Computed values

Calculations on vanadium (V, which isn't a vacancy) on Si's site next to interstitial F in 4H-SiC (P63mc) (4H polytype, charge +2, on the Si site with 4 C at 1.88 to 1.89 Å, atom: V with 1 F at 1.88 Å, 4 C at 1.92 to 2.05 Å and 3 Si at 2.51 to 2.52 Å, part of the defect) with DFT (r2SCAN) yield a QTAIM atomic charge of V in the ground state of 1.63 e.

Calculations on oxygen solute at the Σ3[1-10](112) symmetrical tilt grain boundary in body-centered cubic tantalum (one segregated atom for every 0.80 nm² of boundary) with DFT (PBEsol) (remark: the same calculation in r2SCAN missed its lab check) yield an impurity segregation energy at the preferred site with respect to an interstitial position in bulk Ta (negative = exothermic) of -0.35 eV.

Calculations on the band of the O-H stretch of OH bonded to two Al (one mode per cell) at the reacting site before the step O-SiMe3* + Al2Me6 → O-Al2Me5* + SiMe4 (earlier: SiMe3(NMe2) binds at O-H and loses NMe2 as HNMe2) on (0001)-oriented α-Al2O3 with a hydroxylated surface (15.3 bridging OH sites/nm²) (slab model with a cell area of 1.4 nm²) with rev-vdW-DF2 yield an avg. bond length (stretching bonds) of 0.968 Å.

With DFT (r2SCAN), we obtain for an O atom (bonded to 3 In; 3.69 Å from the defect) at an O vacancy holding one H (charge -1; as H on metal; the missing O was bonded to 4 In; nearest metals In at 1.9 Å, In at 2.0 Å, In at 2.3 Å, In at 2.9 Å and Zn at 3.7 Å) in amorphous In-Zn oxide (In:Zn = 5:1) (remark: not checked against measurements; a learned potential made the glass; it may ionize in a larger cell; metals trap two of the electrons, and in HSE06 such forms are almost never as stable as charge +1; without the cell's charged background, about 0.2 eV higher per unit of positive charge; with the core hole its sign may differ) a ΔEB(O 1s, initial state) with respect to the pristine-film O average of -0.35 eV and a ΔEB(O 1s, initial state) with respect to the same site in the defect-free cell of -0.39 eV.

With r2SCAN-D4//ωB97X-D3(BJ), we obtain for the gas-phase abstraction Al(C2H5)3 + Cl → Al(CH3CH)(C2H5)2 + HCl a heat of reaction ΔH at 298 K of -61.4 kJ mol⁻¹.

With r2SCAN+rVV10, we obtain for the reaction Ta-N + H2 → Ta-H + H-N of one molecule with one Ta-N bond in vitreous Ta3N5 (a single typical 2.18 Å bond between the attacked Ta (bound to 6 N) and the leaving N (bound to 3 Ta, angles to the bond 92° and 95°)) (remark: barely checked against measurements; a learned potential made the glass; probably about 0.2 eV too low, to judge by coupled cluster on molecules; the search is unsure in glasses with a metal; includes the molecule's move from another atom, where it may react more easily; the attacked bond doesn't fully break) an activation barrier ΔE‡ referenced to the molecule's most stable precursor state at the bond of 0.59 eV.

With rev-vdW-DF2, we obtain for CH2CHCH2 adsorbed on Ni-terminated δ-Ni2Si(100) (axes b < a < c) precovered with 11.5 Si per nm² (periodic surface cell of 1.05 square nanometres) (remark: the surface itself rearranges) a minimum adsorbate–surface C–Si distance of 1.94 Å, a C–H bond distance in the adsorbate of 1.10 Å and a d(C–C) in the adsorbate of 1.55 Å.

With LAK ΔSCF on r2SCAN geometries, we obtain for a Ga atom (neighbours O at 1.79, 1.84, 1.88 and 1.88 Å; nearest metal Zn at 2.87 Å) in amorphous In-Ga-Zn oxide (In:Ga:Zn = 2:1:3) (defect-free, quenched sample 4) (remark: not checked against measurements; a learned potential made the glass) a Ga 2p core-level shift (CLS) from the mean Ga binding energy in the pristine film of -0.01 eV.

With r2SCAN+rVV10, we obtain for the band of the C-C stretch of CH bonded to two C and Ru (mixed with the bend of CH bonded to two C and Ru; the 4th highest in wavenumber of 4 such; one mode per cell) at the reacting site after the step Ru(EtCp)2 → C14H17Ru* + H* (Ru(EtCp)2 dissociates at a C-H bond of an ethyl's CH3) on Ir(111) with a (2×2) O adlayer at quarter-monolayer coverage in fcc hollows (slab model with a cell area of 1.0 nm²) (remark: not checked against measurements; the product may have lower forms) an IR intensity per cell with the field normal to the surface of 0.9 km/mol.

Calculations on a Ti atom (bonded to 5 N at 2.03 to 2.16 Å and 1 O at 2.19 Å; bonded to the added O; 2.1 Å into the electrode from the electrode's outer plane) at O on N's site (4.3 Å into the electrode from the electrode's outer plane) in a stack of amorphous ZrO2 between TiN(001) electrodes with 5.2 more O per nm² with LAK ΔSCF on r2SCAN geometries (remark: atoms' shifts narrowly missed their lab check; one small model of the interface) yield a Fermi-level-referenced Ti 2p3/2 binding energy (calibrated with one measured line) of 455.32 eV and a Ti 2p XPS chemical shift from the mean line of the electrode interior in the defect-free stack of 0.35 eV.

With LAK on r2SCAN geometries, we obtain for an O atom (bonded to 3 In and 1 Zn; 2.60 Å from the defect) at an O vacancy with one H 4.0 Å away (charge +1; as H on metal; the missing O was bonded to 1 In and 2 Zn; the metals nearest to the vacant site are Zn at 1.8 Å, In at 2.2 Å, Zn at 2.3 Å, In at 2.8 Å and Ga at 3.1 Å) in amorphous InGaZnO4 (cooled at 270 K/ps) (remark: such values missed their lab check; a learned potential made the glass; includes a lasting rearrangement of the glass) a ¹⁷O quadrupolar coupling constant C_Q of 1.81 MHz.

Calculations on the reaction CH4* → CH3* + H* on Si-terminated tetragonal MoSi2(112) precovered with 6.5 CH3 per nm² (periodic surface cell of 1.24 square nanometres) with optB88-vdW//rev-vdW-DF2 (remark: the same calculation in rev-vdW-DF2 missed its lab check on clean surfaces' barriers; the surface itself rearranges; the layer rearranges into a higher form than its reference, and a lower one may exist; an adsorbed state may be short-lived; the layer has a lower arrangement that the search missed; may include a further rebuilding of the surface) yield a reverse barrier height, Eb,rev, from products at infinite separation on the surface of 1.33 eV.